With DFT (r2SCAN), we obtain for potassium hexachloromanganate(II) (K4MnCl6) in R-3c, No. 167 a cell volume per atom of 28 A^3/atom.

With DD-RSH-CAM, we obtain for diopside (calcium magnesium metasilicate) in C2/c, No. 15 a calculated bandgap of 9.2 eV.

With Boltzmann equation in r2SCAN, we obtain for Y3GaO6 in Cmc2_1, No. 36 an off-diagonal share of the lattice thermal conductivity at room temperature from r2SCAN Boltzmann transport of 7.74 %, a ratio of κL in the most conductive direction to that in the least conductive at room temperature (Boltzmann transport, r²SCAN) of 1.66, a lattice thermal conductivity along the least conductive direction at room temperature (r2SCAN) of 4.37 W/mK, a r2SCAN BTE mode-averaged phonon linewidth normalized by frequency at room temperature of 1.81 % and a BTE-calculated mean phonon thermal conductivity κph at room temperature using the r²SCAN functional of 5.73 W/mK.

Calculations on zinc-blende beryllium telluride with hybrid DFT (HSE06) yield a BTE-calculated κ_latt in the direction of easiest heat flow at room temperature (DFT-HSE06) of 87.15 W/mK.